Within PET-OMAD-S (machine-learned potential), a Cd substitutional on Li (CdLi) (site 4 of 6) in hexagonal MgLi11 in No. 187 (1 in 44) is found to have a substitution energy of -0.62 eV.
A Cd substitutional on Ga (CdGa) (site 1 of 4) in a sheet of Ga4In2SeS5 (1 in 12) was studied in HSE03 (remark: doubtful), where its ionization potential (IP) equals 6.41 eV.
La substituting for Ba in HgBa2CuO4 in P4/mmm (1 in 8) was studied in PET-OMAD-S (machine-learned potential), where its substitution energy equals 0.17 eV.
A Sb substitutional on Si (SbSi) (site 7 of 11) in trigonal SnSi11 in No. 156 (1 in 44) was studied in MACE-MPA-0 (machine-learned potential), where its substitution energy equals 0.49 eV.
Within GGA-PBE, a neutral Al antisite on the Pt site (AlPt) in cubic AlPtMo6 in No. 200 (32-atom cell) is found to have an electronic DOS in a window of about ±0.4 eV centered on the Fermi energy of 0.679 states/eV per atom.
Within HSE06@PBE, the (11-20) face of trigonal Al2GaN3 in No. 156 (7.8 Å film) is found to have an ionization potential (IP) of 6.46 eV.
Within DFT-LDA, the (11-20) face of trigonal SnPb2S2Se in No. 156 (4.3 Å film) (remark: doubtful: it includes the strain energy of another functional's geometry) is found to have an E_surf of 0.31 J m⁻².
A neutral H interstitial in AlCu in P4/mmm (32-atom cell) was studied in PBE+D3, where its electronic DOS in a window of about ±0.4 eV centered on the Fermi energy equals 0.304 states/eV per atom.
Within RPBE, a neutral Ge antisite on the Ti site (GeTi) in monoclinic Ti2HfGeO8 in No. 10 (24-atom cell, from the pure elements) (remark: doubtful: it includes the strain energy of another functional's geometry) is found to have a formation enthalpy of 5.11 eV.
A neutral N monovacancy (VN) (next to 3 Si and 1 Zn) in trigonal zinc silicon nitride in No. 156 (36-atom cell, from the pure elements) was studied in DFT-LDA, where its formation enthalpy equals 5.16 eV.
A neutral Si-on-Ti antisite in TiSi in Cmmm (32-atom cell, Ti-rich) was studied in r²SCAN, where its formation enthalpy equals 2.63 eV.
Within r²SCAN, the (11-20) face of rhombohedral ordered PbS0.5Se0.5 in No. 166 (8.5 Å film) is found to have a CBM depth below vacuum of 3.34 eV.
A B substitutional on C (BC) in tetragonal lanthanum carbide (1 in 16) was studied in GGA-PBEsol, where its substitution energy equals 0.82 eV.
Within HSE, the (001) face of monoclinic TiGe2O6 in No. 15 (10.5 Å film) is found to have a calculated electronic band gap of 4.39 eV.
rhombohedral ordered NaTa0.5Nb0.5O3 in No. 146 was studied in WC (remark: doubtful: the cell and its end members may not have kept one structure), where its alloy formation enthalpy from the R3c parent compounds NaNbO3 and NaTaO3 equals 3.106 meV atom⁻¹.
A neutral H monovacancy (VH) in cubic titanium monohydride in No. 225 (54-atom cell) was studied in rev-vdW-DF2, where its electronic DOS in a window of about ±0.4 eV centered on the Fermi energy equals 0.870 states/eV per atom.
Within GGA-PBEsol, the (110) face of monoclinic Ag2ScLi2 in No. 12 (10.4 Å film) is found to have an average nearest-neighbor distance of 2.677 Å, an extent of the slab's atomic coordinates along the surface normal of 10.74 Å and a minimum atomic pair distance r_min of 2.565 Å.
orthorhombic AlAuMn2 in No. 47 was studied in PET-OMat-S (machine-learned potential) (remark: without LO-TO splitting), where its maximum zone-center phonon frequency (no LO-TO splitting) equals 285 cm^-1.
A neutral Li interstitial (Li_{i}) in monoclinic Nb2YLaO8 in No. 5 (24-atom cell) was studied in GGA-PBEsol, where its largest displacement of a host atom equals 0.172 Å.
Within GGA-PBEsol, tetragonal LaTeF in No. 129 is found to have a calculated direct gap Eg,dir of 0.414 eV.
A neutral O interstitial (O_{i}) in tetragonal Nb5Sb4 in No. 87 (27-atom cell) was studied in GGA-PBE, where its electronic DOS in a window of about ±0.4 eV centered on the Fermi energy equals 0.516 states/eV per atom.
The (110) surface of NaBi in P4/mmm (9.6 Å film) was studied in r²SCAN, where its average nearest-neighbor distance equals 3.261 Å, its extent of the slab's atomic coordinates along the surface normal equals 7.640 Å and its minimum atomic pair distance r_min equals 3.159 Å.
A sheet of MgSn3O4 in Pmm2 (2 layers) was studied in revTPSS (remark: doubtful), where its CBM depth below vacuum equals 3.81 eV.
A neutral Mg vacancy in MgGeN2 in R-3m (28-atom cell) was studied in GGA-PBEsol, where its avg. 1NN radial relaxation around the defect (+ outward, − inward) equals 0.069 Å and its largest displacement of a host atom equals 0.069 Å.
Sr2HfSnO6 in I4/m was studied in RPBE, where its calculated direct gap Eg,dir equals 4.611 eV.
Within GGA-PBEsol, a Ga substitutional on Mn (GaMn) in ilmenite-type manganese metagermanate in No. 148 (1 in 8) (remark: doubtful: the moment doesn't fit the electron count, so bands are partly filled on this k-mesh) is found to have a total spin magnetic moment of the cell of 4.964 Bohr magnetons and a largest local spin magnetic moment μ_spin of 4.383 Bohr magnetons.
Within PET-OMAD-S (machine-learned potential), trigonal ordered Ta1.5Nb0.5VN3 in No. 150 is found to have a C44 of 189.1 GPa, a max. Γ phonon freq. (computed cell) of 770.0 cm^-1 and an alloy formation enthalpy from the P321 parent compounds TaNbN2 and TaVN2 of 22.11 meV atom⁻¹.
Within rev-vdW-DF2, a freestanding sheet of orthorhombic ordered W0.5Mo0.5Se2 in No. 59 (2 layers) is found to have a CBM depth below vacuum of 4.10 eV.
The (001) face of orthorhombic Cu2NiCo2 in No. 71 (12.4 Å film) was studied in r²SCAN, where its net magnetization equals 0.88 μ_B/atom.
A neutral S vacancy in antifluorite Rb2S in Fm-3m (24-atom cell) was studied in HSE06@PBE, where its calculated widest band gap in the vicinity of the Fermi level equals 1.998 eV and its calculated HOMO-LUMO gap equals 0.806 eV.
Within GGA-PBE, a Fe substitutional on Ga (FeGa) in trigonal ordered In0.5Ga0.25Al0.25P in No. 156 (1 in 4) (remark: doubtful: the moment doesn't fit the electron count, so bands are partly filled on this k-mesh) is found to have a calculated HOMO-LUMO gap of 0.000 eV.
Within DFT-LDA, monoclinic VTiSi4 in No. 13 is found to have an electronic DOS in a window of about ±0.4 eV centered on the Fermi energy of 0.392 states/eV per atom.